Computed values

We ran r2SCAN on Y at the Σ13 (510)[001] symmetric tilt grain boundary in bcc Mo (lowest-energy site, one solute atom per 0.76 nm²) and found that its shortest Y-Mo distance from the solute is 3.03 Å, its Bader charge of the Y solute is 1.48 e and its Voronoi volume of the Y solute is 21.0 Å³.